Task: estimate the r²SCAN result for N on S's site next to W on Mo's site in 2H-MoS2 (P63/mmc) (2H polytype, at the measured lattice, charge -1, Cs symmetry, atom: the defect's N, with 1 W and 2 Mo as neighbours).
Answer: Einstein frequency along the stiffest axis (all other atoms fixed) 581 cm⁻¹, second-highest vibrational wavenumber from the single-atom partial Hessian (all other atoms frozen) 546 cm⁻¹ and ν̃_E (softest axis, all other atoms fixed) 533 cm⁻¹

Q: What does r²SCAN give for an O vacancy near the interface of amorphous La2O3 on amorphous HfO2 (0.5 Å into the amorphous HfO2 from interface 1, total charge +1, reaction: H in the O vacancy → the vacancy + H on a nearby anion) (remark: one path at one site in one model; not checked against measurements)?
A: The E_a,fwd is 2.74 eV.

Task: estimate the HSE06//r2SCAN+rVV10 result for the removal of one surface atom as SiBr4(g) on rearranged, initially bare β-Si3N4(0001) with 2.7 N/nm² each replaced by 3 Br (in-plane supercell area: 1.50 nm2) (remark: not checked against measurements; a rebuilt layer, which a real surface needn't reach; an upper bound).
Answer: energy of removal at the most favourable site found, using surface ligands where any are needed 1.51 eV

Q: What does ωB97X-D3(BJ) give for gaseous TeH(OtBu)⁺ (doublet, cation of: (tert-butoxo)hydridotellurium) (remark: the ion is at best metastable)?
A: The Te partial atomic charge (Hirshfeld) is 0.72 e, the Hirshfeld charge on the terminal H atom bonded to the central Te is 0.07 e, the Hirshfeld charge on the tert-butoxide ligand is 0.21 e, the Te Hirshfeld spin population is 0.72, the net Hirshfeld spin population at the lone H ligand of the central Te is 0.01 and the Hirshfeld spin population of the tert-butoxy group is 0.27.

Task: estimate the r2SCAN ΔSCF on r2SCAN+rVV10 geometries result for a C atom (in C9H15Pt; bonded to 3 H and Pt; one of 3 alike) of the adsorbed product of the step Pt(MeCp)Me3 → C9H15Pt* + H* (Pt(MeCp)Me3 dissociates at a C-H bond of the ring's methyl) on bare Ru(0001) (coverage 0.99 per nm²) (remark: not checked against measurements; the product may have lower forms; a charge-transfer final state, so the main line may lie higher).
Answer: C 1s BE shift (adsorbate-free surface WF added, ref. C bonded to 3 H and Pt in MeCpPtMe3 gas) 0.25 eV

Q: What does HSE06 give for an O vacancy with added H near the interface of Al2SiO5 on GaN(0001) (0.8 Å into the amorphous Al2SiO5 from interface 1, the Ga face, (0001), of GaN against Al2SiO5) (remark: one site in one model; not checked against measurements)?
A: The E_B for H relative to H_i 2.8 Å into a-Al2SiO5 (E_F at GaN CBM, E_B > 0 bound) is 0.68 eV.

Task: estimate the HSE06 result for a Si dangling bond (backed by three O) near the interface of SiO2 on Si0.5Ge0.5(001) strained to Si (3.6 Å into the amorphous SiO2 from interface 2, total charge 0, reaction: Si• + H2S → Si-SH + H) (remark: one path at one site in one model; not checked against measurements).
Answer: E_a,fwd 0.19 eV, reverse activation energy 0.06 eV and total-energy change from initial to final state 0.13 eV

Q: What does HISS give for Mg substituting for Sn (Mg_Sn) in cassiterite (SnO2) (total magnetization (μB): 3 for q = +1, 2 for q = 0) (remark: the same atoms are lower as another defect; the spin is unsure; such values missed their lab check)?
A: The reorganization energy in charge state +1, from the optimized geometry of charge state 0 is 1.34 eV, the Huang–Rhys factor S for relaxation in charge state +1 from the geometry of charge state 0 is 36, the effective phonon frequency ħΩ for charge state +1 in the +1/0 configuration coordinate diagram is 33 meV, the reorganization energy in charge state 0, from the optimized geometry of charge state +1 is 1.36 eV, the Huang–Rhys factor S for relaxation in charge state 0 from the geometry of charge state +1 is 33 and the effective phonon frequency ħΩ for charge state 0 in the +1/0 configuration coordinate diagram is 37 meV.

Q: What does r²SCAN give for Co solute at the Σ9 (114)[1-10] STGB in fcc Rh (substitutional (Rh replaced), solute loading 0.82 atoms per nm²)?
A: The d_min(Co-Rh) is 2.54 angstrom, the Q_Bader of solute Co is 0.47 e, the segregation-induced normal expansion of the grain boundary, relative to the undecorated boundary is -0.02 angstrom and the local magnetic moment on the Co solute is 2.16 Bohr magnetons.

Q: What does HSE06 on r2SCAN geometries give for a Zn atom (bonded to 4 O; 2.62 Å from the defect) at an O vacancy holding two H (charge +2; as one H on metal and a hydroxyl; the missing O was bonded to 1 Ga and 3 Zn; nearest metals Ga at 1.7 Å, Zn at 2.1 Å, Zn at 2.3 Å, Zn at 2.9 Å and Ga at 3.4 Å) in amorphous oxide of Ga and Zn in the atomic ratio 1:2 (remark: such values missed their lab check; a learned potential made the glass)?
A: The ⁶⁷Zn quadrupolar coupling constant C_Q is 25.6 MHz.

Task: estimate the transition-state theory with Eckart tunneling on PW6B95-D3(BJ)//ωB97X-D3(BJ) result for the gas-phase ligand-exchange reaction BBr3 + SiCl4 → BBr2Cl + SiBrCl3 (remark: not checked against measurements).
Answer: common logarithm of the high-pressure limiting rate coefficient in cm³ molecule⁻¹ s⁻¹ at 100 °C -33.0, common logarithm of the high-pressure limiting rate coefficient in cm³ molecule⁻¹ s⁻¹ at 200 °C -29.2, common logarithm of the high-pressure limiting rate coefficient in cm³ molecule⁻¹ s⁻¹ at 300 °C -26.6 and common logarithm of the high-pressure limiting rate coefficient in cm³ molecule⁻¹ s⁻¹ at 400 °C -24.8

Q: What does HISS give for Sn on Si's site next to a vacancy of Si in α-quartz SiO2 (P3221) (net spin 1 μB at charge -1 and 0 μB at charge -2, in a metastable form at charge -2) (remark: the same atoms are lower as another defect; it has rearranged away from the named sites; this method missed its lab check)?
A: The E(2-/-) - E_VBM is 4.44 eV and the E_CBM - E(2-/-) is 4.53 eV.

Task: estimate the HSE06 result for the C-H pair (C_O–H_i) in beta-Ga2O3 (C2/m, #12) (at the O site with 3 Ga neighbors (average distance 1.91 Å), spin moment 1 μB in the +2 charge state and 0 μB in the +1 charge state, with the +1 charge state in a metastable structure) (remark: it has rearranged away from the named sites; one charge is never the lowest (negative U)).
Answer: ΔQ (+2/+1) 3.21 amu^½ Å and maximum displacement of any atom between the q = +2 and q = +1 geometries 0.57 angstrom

Q: What does r²SCAN give for As substituting for O (As_O) in corundum (Al2O3) (total magnetization (μB): 0 for q = +1, 1 for q = 0) (remark: a lower electronic state was found; such energies were too low in their lab check)?
A: The vertical optical emission energy, conduction band to defect, charge +1 before capture is 1.76 eV, the Franck-Condon photoionization energy for electron release from charge 0 is 5.70 eV, the vertical PL energy, valence band hole captured by the defect at q = 0 is 1.45 eV and the vertical optical transition energy for hole ionization at q = +1 is 5.39 eV.

Task: estimate the LAK on r2SCAN geometries result for an O atom (bonded to 1 In and 2 Ga; 2.40 Å from the defect) at an O vacancy with one H 4.3 Å away (charge +1; as H on metal; the missing O was bonded to 1 In and 2 Ga; the metals nearest to the vacant site are Ga at 1.9 Å, In at 2.0 Å, Ga at 2.3 Å, In at 2.9 Å and Ga at 3.5 Å) in amorphous oxide of In and Ga in the atomic ratio 1:2 (remark: such values missed their lab check; a learned potential made the glass).
Answer: ¹⁷O quadrupolar coupling constant C_Q 4.40 MHz

Q: What does G0W0@ωB97X-D3(BJ)//ωB97X-D3(BJ) give for gaseous InMe2 (name: dimethylindium) (remark: not checked against measurements)?
A: The negative of the energy of occupied level 1 relative to vacuum, counted from the highest, degenerate levels grouped is 6.9 eV, the negative of the energy of occupied level 2 relative to vacuum, counted from the highest, degenerate levels grouped is 8.9 eV, the negative of the energy of occupied level 3 relative to vacuum, counted from the highest, degenerate levels grouped is 9.6 eV, the negative of the energy of occupied level 4 relative to vacuum, counted from the highest, degenerate levels grouped is 12.1 eV, the negative of the energy of occupied level 5 relative to vacuum, counted from the highest, degenerate levels grouped is 12.8 eV and the negative of the energy of occupied level 6 relative to vacuum, counted from the highest, degenerate levels grouped is 13.8 eV.

Task: estimate the r2SCAN on r2SCAN+rVV10 geometries result for one H2O molecule in glassy ZnSnO3 (at one cell's bottleneck, in a ring of 3 Sn, 2 Zn and 5 O atoms, centred 1.67 Å from the nearest atom of the undisturbed glass, closest contact H to O 1.27 Å) (remark: not checked against measurements; a learned potential made the glass; bonds of the glass change; for the intact gas, which may also react with the glass; the energy may include a settling of the glass; a lower site may be missing).
Answer: migration barrier from the lowest-energy site to the highest saddle point on the most favorable path through the glass 3.10 eV

Q: What does HSE06 ΔSCF on r2SCAN geometries give for a Ga atom (neighbours O at 1.81, 1.82, 1.82 and 2.01 Å; nearest metal In at 2.85 Å; 2.9 Å from the defect) at an O vacancy (charge +2; the missing O was bonded to 1 In, 2 Ga and 1 Zn; nearest metals Zn at 2.4 Å, Ga at 2.5 Å, In at 2.8 Å, Ga at 2.9 Å and Ga at 3.5 Å) in amorphous In-Ga-Zn oxide (In:Ga:Zn = 3:2:1) (remark: not checked against measurements; a learned potential made the glass; without the cell's charged background, about 0.2 eV higher per unit of positive charge)?
A: The Ga 2p XPS binding energy shift vs. the mean over Ga atoms in the defect-free film is 0.57 eV.

Task: estimate the ωB97X-D3(BJ) result for the transition state of the gas-phase protolysis TaCl2F3 + HCl → TaCl3F2 + HF (singlet path).
Answer: distance between the H and F atoms of the bond being made 1.21 angstrom and Mayer bond order of the forming H-F bond 0.38

Task: estimate the PBEsol result for the band of the antisymmetric deformation of CH3 bonded to Si (mixed with the antisymmetric deformation of CH3 bonded to N; 7 modes per cell) at the reacting site after the step SiMe3(NMe2) → SiMe3* + NMe2* on bare m-ZrO2(-111) (slab model with a cell area of 1.3 nm²) (remark: not checked against measurements; the product may have lower forms).
Answer: IR intensity per cell from the dynamic dipole normal to the surface 7.1 km/mol

Task: estimate the r2SCAN ΔSCF on r2SCAN+rVV10 geometries result for a Cl atom (bonded to Si, and to Cu of the surface) of intact adsorbed SiMe3Cl on adsorbate-free Cu(100) (adsorbed at a surface density of 0.99 × 10¹⁴ per cm²) (remark: not checked against measurements).
Answer: core-level Cl 2p3/2 binding-energy shift (relative to Cl bonded to Si in gaseous SiMe3Cl, after adding the adsorbate-free surface's work function) -0.80 eV, initial-state part of the Cl 2p3/2 shift (relative to Cl bonded to Si in gaseous SiMe3Cl, after adding the adsorbate-free surface's work function) 1.49 eV and final-state (screening) part of the Cl 2p3/2 shift (relative to Cl bonded to Si in gaseous SiMe3Cl, after adding the adsorbate-free surface's work function) -2.29 eV

Q: What does PBEsol on r2SCAN+rVV10 geometries give for a short-circuited TiN(111)/HfO2(001)/TiN(111) capacitor with a polar Pca2_1 film and Ti-terminated electrodes (8 cation planes thick, rock-salt TiN strained to fit the film, abrupt single-domain model, polarization counted from cubic fluorite, with 1/2 F added for each outermost cation at its top interface, at the bottom electrode) (remark: the same calculation in r2SCAN+rVV10 missed its lab check; includes any change in the interface's bonding)?
A: The change in electron barrier height on polarisation reversal (pointing away from the electrode minus towards it) is -0.21 eV.

Q: What does r2SCAN+rVV10 give for the etch step (*Si)2(*SiH)SiH + H2O2(g) → (*Si)(*SiH)SiH(OH) + *Si(OH) (H2O2 breaking the Si-Si back bond; doped with P; P in place of a subsurface Si, two bonds from the site) on H-terminated Si(100)-(2×1) (one H per dimer atom) (lateral cell size: 1.18 nm²) (remark: a state is metallic, and so sensitive to the k-mesh; for very heavy doping, and the dopant's effect is uncertain by about 0.1 eV)?
A: The Δμ per cell along the outward normal (final minus initial surface, any gaseous product removed) is 0.16 e Å.

Q: What does DD-PBE0 on HSE06 geometries give for F on N's site next to Mn on Ga's site in wurtzite GaN (P63mc) (charge -1, spin 5/2, about C1 symmetry, nucleus: Mn with 3 N at 2.04 to 2.09 Å and 1 F at 2.09 Å, part of the defect and with the most spin) (remark: transition-metal guests' couplings missed their lab check; the orbital term is left out, and may be large)?
A: The A_iso(⁵⁵Mn) is -87.0 MHz and the axial hyperfine constant b(⁵⁵Mn) (A∥ = A_iso + 2b) is -2.97 MHz.